First-principles data

Zr3Nb2N5 (space group C2/m), (100) surface, 13.8 Å film | BEEF-vdW | density of states within about 0.2 eV of the Fermi energy: 0.447 states/eV per atom